Relaxed structures from a DFT study of atomic C adsorbed on Si-terminated TaSi2(10-12) precovered with 5.9 O per nm²

They can include metastable forms and reference structures, such as a clean host or a free molecule. Learned potentials proposed many of the starting structures, and made any amorphous part.

A slab (O9Si60Ta27), relaxed in rev-vdW-DF2 with the first 45 atoms held:
96
Lattice="14.3049 0 0 -4.6427 10.6756 0 0 0 22.5" pbc="T T F"
Si 10.787 1.638 6
Si 6.519 2.264 6.038
Si -0.298 5.197 6
Si 9.74 5.822 6.038
Si 2.923 8.755 6
Si -1.344 9.381 6.038
Si 13.721 0.529 6.488
Si 2.636 4.087 6.488
Si 5.857 7.646 6.488
Ta 8.317 0.564 6.88
Si 4.068 1.101 6.86
Ta 11.538 4.123 6.88
Si 7.289 4.66 6.86
Ta 0.454 7.681 6.88
Si 10.509 8.218 6.86
Ta 0.257 3.004 7.31
Ta 3.478 6.563 7.31
Ta 6.698 10.121 7.31
Ta 1.67 0.107 7.74
Ta 4.891 3.665 7.74
Ta 8.112 7.224 7.74
Si 9.069 3.049 7.759
Si -2.015 6.607 7.759
Si 1.205 10.166 7.759
Si 12.182 1.921 8.132
Si 1.098 5.48 8.132
Si 4.319 9.038 8.132
Si 6.761 2.045 8.581
Si 2.493 2.671 8.62
Si 9.981 5.604 8.581
Si 5.714 6.229 8.62
Si -1.103 9.162 8.581
Si 8.935 9.788 8.62
Si 9.695 0.936 9.069
Si -1.389 4.494 9.069
Si 1.831 8.053 9.069
Si 0.042 1.508 9.442
Si 3.263 5.067 9.442
Si 6.483 8.625 9.442
Ta 4.291 0.971 9.461
Ta 7.512 4.53 9.461
Ta 10.733 8.088 9.461
Ta 10.536 3.411 9.891
Ta -0.548 6.97 9.891
Ta 2.672 10.528 9.891
Si 5.036 3.431 10.345
Ta 0.852 4.058 10.294
Si 8.269 7.001 10.311
Si -2.8 10.567 10.309
Ta 11.939 0.527 10.417
Ta 4.072 7.638 10.393
Si 8.182 2.319 10.687
Si 11.394 5.872 10.656
Si 0.339 9.454 10.712
Si 5.992 6.002 11.121
Si 9.21 9.582 11.135
Si 2.745 2.48 11.202
Si 12.761 3.053 11.233
Si 1.679 6.643 11.19
Si 4.901 10.151 11.242
Si 5.673 1.337 11.682
Si 8.867 4.862 11.687
Si -2.234 8.431 11.667
Ta 0.369 1.369 11.992
Ta 6.764 8.441 11.98
Si 10.32 1.979 12.088
Ta 3.496 4.965 12.074
Si 2.461 9.101 12.09
Si -0.758 5.577 12.171
Ta 3.286 0.231 12.437
Ta 6.547 3.789 12.407
Ta 9.739 7.332 12.411
Ta 7.945 0.913 12.828
Ta 11.139 4.552 12.821
Si 1.078 4.167 12.887
Ta -0.008 8.16 12.877
Si 4.552 7.272 13.125
Si 12.349 0.306 13.188
O 1.487 0.219 13.499
O 4.652 3.841 13.527
Si 6.701 6.147 13.475
O 7.95 7.302 13.496
Si 9.881 9.747 13.485
Si 1.787 6.43 13.621
Si 8.926 3.296 13.651
Si -2.218 6.915 13.687
Si 4.074 2.3 13.816
O 0.259 2.897 13.763
O 6.591 9.825 13.825
Si 12.809 3.008 13.911
Si 4.855 9.942 13.925
O -0.06 9.912 14.009
Si 5.84 0.377 14.152
O 12.411 1.473 14.409
O 4.413 8.412 14.404
O 5.104 1.649 14.967

A slab (O9Si60Ta27), relaxed in rev-vdW-DF2 with the first 45 atoms held:
96
Lattice="14.3049 0 0 -4.6427 10.6756 0 0 0 22.5" pbc="T T F"
Si 10.787 1.638 6
Si 6.519 2.264 6.038
Si -0.298 5.197 6
Si 9.74 5.822 6.038
Si 2.923 8.755 6
Si -1.344 9.381 6.038
Si 13.721 0.529 6.488
Si 2.636 4.087 6.488
Si 5.857 7.646 6.488
Ta 8.317 0.564 6.88
Si 4.068 1.101 6.86
Ta 11.538 4.123 6.88
Si 7.289 4.66 6.86
Ta 0.454 7.681 6.88
Si 10.509 8.218 6.86
Ta 0.257 3.004 7.31
Ta 3.478 6.563 7.31
Ta 6.698 10.121 7.31
Ta 1.67 0.107 7.74
Ta 4.891 3.665 7.74
Ta 8.112 7.224 7.74
Si 9.069 3.049 7.759
Si -2.015 6.607 7.759
Si 1.205 10.166 7.759
Si 12.182 1.921 8.132
Si 1.098 5.48 8.132
Si 4.319 9.038 8.132
Si 6.761 2.045 8.581
Si 2.493 2.671 8.62
Si 9.981 5.604 8.581
Si 5.714 6.229 8.62
Si -1.103 9.162 8.581
Si 8.935 9.788 8.62
Si 9.695 0.936 9.069
Si -1.389 4.494 9.069
Si 1.831 8.053 9.069
Si 0.042 1.508 9.442
Si 3.263 5.067 9.442
Si 6.483 8.625 9.442
Ta 4.291 0.971 9.461
Ta 7.512 4.53 9.461
Ta 10.733 8.088 9.461
Ta 10.536 3.411 9.891
Ta -0.548 6.97 9.891
Ta 2.672 10.528 9.891
Si 5.037 3.444 10.331
Ta 0.858 4.064 10.304
Si 8.243 7.01 10.318
Si -2.806 10.56 10.307
Ta 11.94 0.532 10.41
Ta 4.065 7.637 10.372
Si 8.192 2.339 10.683
Si 11.385 5.873 10.668
Si 0.343 9.449 10.705
Si 9.176 9.562 11.143
Si 2.745 2.473 11.19
Si 12.781 3.062 11.237
Si 5.958 6.037 11.191
Si 1.675 6.633 11.206
Si 4.889 10.186 11.252
Si 5.678 1.346 11.665
Si 8.855 4.931 11.723
Si -2.23 8.425 11.668
Ta 0.377 1.355 11.997
Ta 3.498 4.915 12.008
Ta 6.718 8.466 11.992
Si 10.337 2.009 12.108
Si -0.763 5.564 12.145
Si 2.483 9.11 12.123
Ta 3.288 0.219 12.438
Ta 6.527 3.838 12.406
Ta 9.759 7.336 12.397
Ta 7.942 0.971 12.831
Ta 11.142 4.53 12.823
Si 1.096 4.231 12.936
Ta 0.001 8.169 12.87
Si 12.397 0.358 13.172
Si 4.487 7.668 13.174
Si 7.341 6.236 13.281
O 1.49 0.181 13.492
O 4.686 3.818 13.489
Si 9.879 9.698 13.461
Si 8.886 3.356 13.649
Si 1.759 6.423 13.741
O 3.544 6.351 13.736
Si -2.21 6.879 13.677
Si 4.043 2.312 13.84
O 0.289 2.931 13.773
O 6.656 9.895 13.829
Si 12.845 3.04 13.923
O -0.046 9.922 14.003
Si 4.948 10.144 13.991
Si 5.834 0.408 14.15
O 12.472 1.5 14.416
O 4.474 8.65 14.547
O 5.083 1.66 14.98

A slab (O9Si60Ta27), relaxed in rev-vdW-DF2 with the first 45 atoms held:
96
Lattice="14.3049 0 0 -4.6427 10.6756 0 0 0 22.5" pbc="T T F"
Si 10.787 1.638 6
Si 6.519 2.264 6.038
Si -0.298 5.197 6
Si 9.74 5.822 6.038
Si 2.923 8.755 6
Si -1.344 9.381 6.038
Si 13.721 0.529 6.488
Si 2.636 4.087 6.488
Si 5.857 7.646 6.488
Ta 8.317 0.564 6.88
Si 4.068 1.101 6.86
Ta 11.538 4.123 6.88
Si 7.289 4.66 6.86
Ta 0.454 7.681 6.88
Si 10.509 8.218 6.86
Ta 0.257 3.004 7.31
Ta 3.478 6.563 7.31
Ta 6.698 10.121 7.31
Ta 1.67 0.107 7.74
Ta 4.891 3.665 7.74
Ta 8.112 7.224 7.74
Si 9.069 3.049 7.759
Si -2.015 6.607 7.759
Si 1.205 10.166 7.759
Si 12.182 1.921 8.132
Si 1.098 5.48 8.132
Si 4.319 9.038 8.132
Si 6.761 2.045 8.581
Si 2.493 2.671 8.62
Si 9.981 5.604 8.581
Si 5.714 6.229 8.62
Si -1.103 9.162 8.581
Si 8.935 9.788 8.62
Si 9.695 0.936 9.069
Si -1.389 4.494 9.069
Si 1.831 8.053 9.069
Si 0.042 1.508 9.442
Si 3.263 5.067 9.442
Si 6.483 8.625 9.442
Ta 4.291 0.971 9.461
Ta 7.512 4.53 9.461
Ta 10.733 8.088 9.461
Ta 10.536 3.411 9.891
Ta -0.548 6.97 9.891
Ta 2.672 10.528 9.891
Si 5.033 3.451 10.298
Ta 0.859 4.059 10.327
Si 8.241 7.005 10.321
Ta 4.079 7.638 10.323
Si -2.805 10.563 10.32
Ta 11.93 0.52 10.355
Si 8.204 2.33 10.697
Si 11.432 5.877 10.679
Si 0.327 9.436 10.714
Si 2.765 2.457 11.162
Si 12.789 3.079 11.19
Si 1.71 6.62 11.201
Si 9.177 9.595 11.162
Si 4.901 10.143 11.181
Si 5.945 6.031 11.284
Si 5.662 1.284 11.649
Si 8.954 4.865 11.55
Si -2.221 8.422 11.65
Ta 0.343 1.391 12.035
Ta 3.537 4.922 11.992
Ta 6.705 8.467 12.056
Si 2.483 9.063 12.095
Si 10.348 1.997 12.189
Si -0.698 5.454 12.181
Ta 6.531 3.737 12.375
Ta 9.767 7.347 12.357
Ta 3.298 0.2 12.451
Ta 11.14 4.486 12.829
Ta -0.006 8.005 12.843
Ta 7.925 1.036 12.932
Si 12.326 0.206 13.066
Si 1.246 3.892 13.062
O 1.437 0.242 13.515
Si 3.446 2.639 13.523
O 4.737 3.767 13.48
O 8 7.348 13.479
Si 9.873 9.715 13.52
Si 12.741 2.621 13.595
Si -2.221 6.809 13.617
Si 1.088 10.389 13.594
Si 1.759 6.271 13.671
O 3.542 6.407 13.719
Si 5.043 9.929 13.685
Si 7.111 5.963 13.786
Si 8.781 4.203 13.932
Si 4.909 7.409 13.928
O 7.737 2.855 13.958
O -0.369 9.754 14.096
O 6.703 0.511 14.586
O 5.917 6.417 14.834
O 4.484 8.758 14.799

A slab (O9Si60Ta27), relaxed in rev-vdW-DF2 with the first 45 atoms held:
96
Lattice="14.3049 0 0 -4.6427 10.6756 0 0 0 22.5" pbc="T T F"
Si 10.787 1.638 6
Si 6.519 2.264 6.038
Si -0.298 5.197 6
Si 9.74 5.822 6.038
Si 2.923 8.755 6
Si -1.344 9.381 6.038
Si 13.721 0.529 6.488
Si 2.636 4.087 6.488
Si 5.857 7.646 6.488
Ta 8.317 0.564 6.88
Si 4.068 1.101 6.86
Ta 11.538 4.123 6.88
Si 7.289 4.66 6.86
Ta 0.454 7.681 6.88
Si 10.509 8.218 6.86
Ta 0.257 3.004 7.31
Ta 3.478 6.563 7.31
Ta 6.698 10.121 7.31
Ta 1.67 0.107 7.74
Ta 4.891 3.665 7.74
Ta 8.112 7.224 7.74
Si 9.069 3.049 7.759
Si -2.015 6.607 7.759
Si 1.205 10.166 7.759
Si 12.182 1.921 8.132
Si 1.098 5.48 8.132
Si 4.319 9.038 8.132
Si 6.761 2.045 8.581
Si 2.493 2.671 8.62
Si 9.981 5.604 8.581
Si 5.714 6.229 8.62
Si -1.103 9.162 8.581
Si 8.935 9.788 8.62
Si 9.695 0.936 9.069
Si -1.389 4.494 9.069
Si 1.831 8.053 9.069
Si 0.042 1.508 9.442
Si 3.263 5.067 9.442
Si 6.483 8.625 9.442
Ta 4.291 0.971 9.461
Ta 7.512 4.53 9.461
Ta 10.733 8.088 9.461
Ta 10.536 3.411 9.891
Ta -0.548 6.97 9.891
Ta 2.672 10.528 9.891
Si 5.042 3.442 10.284
Si 8.235 7.008 10.325
Ta 4.079 7.635 10.331
Si -2.814 10.565 10.311
Ta 11.946 0.53 10.385
Ta 0.872 4.074 10.37
Si 8.198 2.319 10.682
Si 11.425 5.889 10.701
Si 0.321 9.432 10.714
Si 2.775 2.452 11.14
Si 12.779 3.111 11.229
Si 9.198 9.577 11.155
Si 4.893 10.152 11.213
Si 5.952 6.029 11.275
Si 1.715 6.636 11.268
Si 5.628 1.281 11.646
Si 8.976 4.841 11.56
Si -2.158 8.445 11.636
Ta 0.326 1.389 12.037
Ta 3.568 4.883 11.955
Si -0.712 5.505 12.12
Ta 6.67 8.455 12.068
Si 2.491 9.117 12.085
Si 10.359 1.965 12.166
Ta 3.292 0.209 12.417
Ta 6.533 3.726 12.362
Ta 9.785 7.328 12.368
Ta 7.867 1.011 12.846
Ta 11.185 4.481 12.946
Ta 0.098 8.024 12.972
Si 12.292 0.077 13.119
Si 1.277 3.867 13.111
O 1.455 0.224 13.501
Si 3.45 2.615 13.498
O 4.75 3.732 13.457
O 8.018 7.307 13.481
Si 9.886 9.706 13.507
Si 12.644 2.357 13.556
Si -2.255 7.008 13.611
Si 0.985 10.47 13.636
Si 1.857 6.089 13.708
Si 4.863 9.92 13.748
Si 7.096 5.944 13.76
O 3.554 6.33 13.793
Si 8.732 4.123 13.93
O 7.676 2.767 13.961
Si 4.9 7.377 13.965
O 12.171 3.631 14.502
O 1.047 7.237 14.555
O 5.935 6.393 14.848
O 4.42 8.695 14.847

A slab (CO9Si60Ta27), relaxed in rev-vdW-DF2 with the first 45 atoms held:
97
Lattice="14.3049 0 0 -4.6427 10.6756 0 0 0 22.5" pbc="T T F"
Si 10.787 1.638 6
Si 6.519 2.264 6.038
Si -0.298 5.197 6
Si 9.74 5.822 6.038
Si 2.923 8.755 6
Si -1.344 9.381 6.038
Si 13.721 0.529 6.488
Si 2.636 4.087 6.488
Si 5.857 7.646 6.488
Ta 8.317 0.564 6.88
Si 4.068 1.101 6.86
Ta 11.538 4.123 6.88
Si 7.289 4.66 6.86
Ta 0.454 7.681 6.88
Si 10.509 8.218 6.86
Ta 0.257 3.004 7.31
Ta 3.478 6.563 7.31
Ta 6.698 10.121 7.31
Ta 1.67 0.107 7.74
Ta 4.891 3.665 7.74
Ta 8.112 7.224 7.74
Si 9.069 3.049 7.759
Si -2.015 6.607 7.759
Si 1.205 10.166 7.759
Si 12.182 1.921 8.132
Si 1.098 5.48 8.132
Si 4.319 9.038 8.132
Si 6.761 2.045 8.581
Si 2.493 2.671 8.62
Si 9.981 5.604 8.581
Si 5.714 6.229 8.62
Si -1.103 9.162 8.581
Si 8.935 9.788 8.62
Si 9.695 0.936 9.069
Si -1.389 4.494 9.069
Si 1.831 8.053 9.069
Si 0.042 1.508 9.442
Si 3.263 5.067 9.442
Si 6.483 8.625 9.442
Ta 4.291 0.971 9.461
Ta 7.512 4.53 9.461
Ta 10.733 8.088 9.461
Ta 10.536 3.411 9.891
Ta -0.548 6.97 9.891
Ta 2.672 10.528 9.891
Si 5.054 3.43 10.348
Ta 0.851 4.062 10.301
Si 8.263 6.994 10.311
Ta 4.043 7.611 10.29
Si -2.802 10.571 10.303
Ta 11.945 0.526 10.362
Si 8.176 2.317 10.737
Si 11.39 5.865 10.662
Si 0.327 9.441 10.697
Si 9.213 9.604 11.143
Si 2.73 2.462 11.184
Si 12.777 3.055 11.244
Si 5.954 6.06 11.197
Si 1.646 6.627 11.19
Si 4.926 10.129 11.22
Si -2.23 8.431 11.638
Si 5.729 1.392 11.72
Si 8.86 4.877 11.683
Ta 0.366 1.346 11.984
Ta 3.464 4.914 11.998
Ta 6.771 8.477 12.02
Si 10.353 1.951 12.125
Si -0.796 5.542 12.103
Si 2.437 9.1 12.15
Ta 3.342 0.222 12.413
Ta 6.503 3.87 12.446
Ta 9.703 7.372 12.418
Ta 11.134 4.501 12.812
Ta 8.019 0.818 12.871
Si 1.11 4.206 12.899
Si 3.877 7.309 12.911
Ta -0.066 8.127 12.925
Si 12.441 0.553 13.19
O 1.568 0.247 13.484
O 8.002 7.323 13.51
Si 9.971 9.783 13.532
Si 8.892 3.291 13.644
O 4.603 3.949 13.574
Si 4.209 2.333 13.686
Si 1.767 6.392 13.715
Si 6.592 6.385 13.731
Si -2.389 6.792 13.683
O 6.9 9.921 13.746
O 0.3 2.971 13.795
C 5.38 7.83 13.791
Si 5.156 9.692 13.869
Si 12.866 3.096 13.98
O -0.039 9.978 13.969
Si 5.899 0.371 14.192
O 12.475 1.58 14.526
O -1.288 7.664 14.524
O 5.151 1.696 14.916

A slab (CO9Si60Ta27), relaxed in rev-vdW-DF2 with the first 45 atoms held:
97
Lattice="14.3049 0 0 -4.6427 10.6756 0 0 0 22.5" pbc="T T F"
Si 10.787 1.638 6
Si 6.519 2.264 6.038
Si -0.298 5.197 6
Si 9.74 5.822 6.038
Si 2.923 8.755 6
Si -1.344 9.381 6.038
Si 13.721 0.529 6.488
Si 2.636 4.087 6.488
Si 5.857 7.646 6.488
Ta 8.317 0.564 6.88
Si 4.068 1.101 6.86
Ta 11.538 4.123 6.88
Si 7.289 4.66 6.86
Ta 0.454 7.681 6.88
Si 10.509 8.218 6.86
Ta 0.257 3.004 7.31
Ta 3.478 6.563 7.31
Ta 6.698 10.121 7.31
Ta 1.67 0.107 7.74
Ta 4.891 3.665 7.74
Ta 8.112 7.224 7.74
Si 9.069 3.049 7.759
Si -2.015 6.607 7.759
Si 1.205 10.166 7.759
Si 12.182 1.921 8.132
Si 1.098 5.48 8.132
Si 4.319 9.038 8.132
Si 6.761 2.045 8.581
Si 2.493 2.671 8.62
Si 9.981 5.604 8.581
Si 5.714 6.229 8.62
Si -1.103 9.162 8.581
Si 8.935 9.788 8.62
Si 9.695 0.936 9.069
Si -1.389 4.494 9.069
Si 1.831 8.053 9.069
Si 0.042 1.508 9.442
Si 3.263 5.067 9.442
Si 6.483 8.625 9.442
Ta 4.291 0.971 9.461
Ta 7.512 4.53 9.461
Ta 10.733 8.088 9.461
Ta 10.536 3.411 9.891
Ta -0.548 6.97 9.891
Ta 2.672 10.528 9.891
Ta 11.925 0.472 10.296
Si 5.037 3.432 10.335
Ta 0.853 4.067 10.276
Si 8.284 6.993 10.329
Si -2.798 10.564 10.311
Ta 4.072 7.646 10.391
Si 8.168 2.329 10.672
Si 11.372 5.859 10.709
Si 0.33 9.447 10.72
Si 6.002 6.008 11.116
Si 2.752 2.492 11.193
Si 12.789 3.019 11.217
Si 1.684 6.647 11.18
Si 9.216 9.629 11.202
Si 4.855 10.139 11.194
Si 5.672 1.362 11.668
Si 8.894 4.909 11.743
Si -2.23 8.425 11.651
Ta 0.372 1.386 12.02
Ta 3.517 4.978 12.048
Ta 6.738 8.453 11.985
Si -0.777 5.495 12.107
Si 2.412 9.118 12.085
Si 10.317 1.993 12.164
Ta 3.315 0.229 12.427
Ta 6.552 3.806 12.396
Ta 9.703 7.405 12.454
Ta 7.923 0.914 12.804
Si 1.155 4.241 12.849
Si 11.824 0.304 12.908
Ta 11.195 4.401 12.863
Ta -0.024 8.102 12.945
Si 4.551 7.226 13.126
O 1.591 0.229 13.51
O 4.671 3.873 13.521
Si 6.711 6.16 13.491
O 7.904 7.378 13.535
Si 1.87 6.45 13.613
O 0.509 2.943 13.727
Si 8.876 3.301 13.672
Si -2.394 6.752 13.707
Si 9.845 9.975 13.742
C 13.314 0.781 13.798
Si 4.098 2.329 13.782
O 6.339 9.778 13.81
Si 13.061 2.641 13.886
Si 4.617 9.867 13.977
O -0.049 9.956 13.979
Si 5.836 0.409 14.135
O 4.268 8.312 14.426
O -1.251 7.606 14.518
O 5.104 1.678 14.954

A slab (CO9Si60Ta27), relaxed in rev-vdW-DF2 with the first 45 atoms held:
97
Lattice="14.3049 0 0 -4.6427 10.6756 0 0 0 22.5" pbc="T T F"
Si 10.787 1.638 6
Si 6.519 2.264 6.038
Si -0.298 5.197 6
Si 9.74 5.822 6.038
Si 2.923 8.755 6
Si -1.344 9.381 6.038
Si 13.721 0.529 6.488
Si 2.636 4.087 6.488
Si 5.857 7.646 6.488
Ta 8.317 0.564 6.88
Si 4.068 1.101 6.86
Ta 11.538 4.123 6.88
Si 7.289 4.66 6.86
Ta 0.454 7.681 6.88
Si 10.509 8.218 6.86
Ta 0.257 3.004 7.31
Ta 3.478 6.563 7.31
Ta 6.698 10.121 7.31
Ta 1.67 0.107 7.74
Ta 4.891 3.665 7.74
Ta 8.112 7.224 7.74
Si 9.069 3.049 7.759
Si -2.015 6.607 7.759
Si 1.205 10.166 7.759
Si 12.182 1.921 8.132
Si 1.098 5.48 8.132
Si 4.319 9.038 8.132
Si 6.761 2.045 8.581
Si 2.493 2.671 8.62
Si 9.981 5.604 8.581
Si 5.714 6.229 8.62
Si -1.103 9.162 8.581
Si 8.935 9.788 8.62
Si 9.695 0.936 9.069
Si -1.389 4.494 9.069
Si 1.831 8.053 9.069
Si 0.042 1.508 9.442
Si 3.263 5.067 9.442
Si 6.483 8.625 9.442
Ta 4.291 0.971 9.461
Ta 7.512 4.53 9.461
Ta 10.733 8.088 9.461
Ta 10.536 3.411 9.891
Ta -0.548 6.97 9.891
Ta 2.672 10.528 9.891
Ta 11.923 0.486 10.318
Si 5.038 3.434 10.329
Ta 0.848 4.076 10.295
Si 8.285 7.005 10.326
Si -2.788 10.559 10.297
Ta 4.067 7.639 10.391
Si 8.174 2.317 10.678
Si 11.394 5.877 10.731
Si 0.336 9.437 10.71
Si 5.996 6.017 11.117
Si 2.742 2.488 11.201
Si 12.793 3.034 11.237
Si 1.676 6.636 11.177
Si 9.213 9.623 11.202
Si 4.865 10.139 11.203
Si -2.201 8.414 11.621
Si 5.676 1.365 11.657
Si 8.907 4.905 11.682
Ta 0.384 1.373 11.983
Ta 3.498 4.965 12.041
Ta 6.748 8.461 11.992
Si 10.312 1.979 12.133
Si 2.396 9.094 12.088
Si -0.727 5.487 12.178
Ta 3.338 0.212 12.404
Ta 6.535 3.824 12.39
Ta 9.705 7.425 12.446
Ta 7.913 0.889 12.813
Si 11.886 0.341 12.936
Ta 11.122 4.404 12.945
Ta -0.041 8.072 12.936
Si 1.103 3.83 12.956
Si 4.538 7.218 13.12
O 1.631 0.233 13.489
O 4.652 3.864 13.494
Si 6.694 6.16 13.502
O 7.913 7.349 13.528
Si 1.686 6.215 13.575
Si 8.688 3.178 13.729
Si -2.375 6.817 13.67
Si 9.88 9.987 13.732
C 13.395 0.83 13.808
Si 4.017 2.348 13.796
Si -1.114 2.721 13.799
O 6.369 9.823 13.831
Si 4.643 9.862 13.971
O -0.051 9.959 13.967
Si 5.805 0.433 14.143
O 4.279 8.312 14.418
O 9.879 4.012 14.513
O -1.274 7.661 14.542
O 5.045 1.692 14.951

A slab (O9Si60Ta27), relaxed in rev-vdW-DF2 with the first 45 atoms held:
96
Lattice="14.3049 0 0 -4.6427 10.6756 0 0 0 22.5" pbc="T T F"
Si 10.787 1.638 6
Si 6.519 2.264 6.038
Si -0.298 5.197 6
Si 9.74 5.822 6.038
Si 2.923 8.755 6
Si -1.344 9.381 6.038
Si 13.721 0.529 6.488
Si 2.636 4.087 6.488
Si 5.857 7.646 6.488
Ta 8.317 0.564 6.88
Si 4.068 1.101 6.86
Ta 11.538 4.123 6.88
Si 7.289 4.66 6.86
Ta 0.454 7.681 6.88
Si 10.509 8.218 6.86
Ta 0.257 3.004 7.31
Ta 3.478 6.563 7.31
Ta 6.698 10.121 7.31
Ta 1.67 0.107 7.74
Ta 4.891 3.665 7.74
Ta 8.112 7.224 7.74
Si 9.069 3.049 7.759
Si -2.015 6.607 7.759
Si 1.205 10.166 7.759
Si 12.182 1.921 8.132
Si 1.098 5.48 8.132
Si 4.319 9.038 8.132
Si 6.761 2.045 8.581
Si 2.493 2.671 8.62
Si 9.981 5.604 8.581
Si 5.714 6.229 8.62
Si -1.103 9.162 8.581
Si 8.935 9.788 8.62
Si 9.695 0.936 9.069
Si -1.389 4.494 9.069
Si 1.831 8.053 9.069
Si 0.042 1.508 9.442
Si 3.263 5.067 9.442
Si 6.483 8.625 9.442
Ta 4.291 0.971 9.461
Ta 7.512 4.53 9.461
Ta 10.733 8.088 9.461
Ta 10.536 3.411 9.891
Ta -0.548 6.97 9.891
Ta 2.672 10.528 9.891
Si 5.041 3.428 10.331
Ta 0.848 4.066 10.3
Si 8.263 7.002 10.309
Ta 4.067 7.625 10.349
Si -2.802 10.568 10.311
Ta 11.937 0.525 10.396
Si 8.188 2.325 10.692
Si 11.389 5.867 10.669
Si 0.34 9.445 10.731
Si 5.974 6.02 11.13
Si 9.209 9.592 11.135
Si 2.734 2.48 11.207
Si 12.77 3.05 11.24
Si 1.686 6.623 11.169
Si 4.908 10.165 11.196
Si -2.225 8.425 11.642
Si 5.682 1.342 11.671
Si 8.865 4.871 11.688
Ta 0.364 1.364 11.995
Ta 3.51 4.931 12.049
Ta 6.741 8.466 11.98
Si 10.332 1.962 12.121
Si -0.769 5.541 12.129
Si 2.454 9.1 12.138
Ta 3.296 0.225 12.444
Ta 6.535 3.799 12.388
Ta 9.689 7.365 12.426
Ta 7.95 0.891 12.816
Ta 11.133 4.5 12.818
Si 1.119 4.184 12.905
Ta -0.032 8.102 12.947
Si 4.473 7.442 13.087
Si 12.364 0.376 13.2
O 1.498 0.217 13.501
O 4.648 3.856 13.514
Si 6.621 6.156 13.497
O 7.89 7.293 13.488
Si 9.89 9.755 13.502
Si 8.903 3.301 13.641
Si 1.973 6.546 13.603
Si -2.393 6.803 13.686
Si 4.9 9.759 13.71
Si 4.08 2.311 13.813
O 0.269 2.935 13.778
O 6.678 9.827 13.79
Si 12.824 3.022 13.94
O -0.065 9.977 13.982
Si 5.85 0.399 14.159
O 12.443 1.493 14.463
O -1.273 7.65 14.531
O 5.121 1.684 14.964
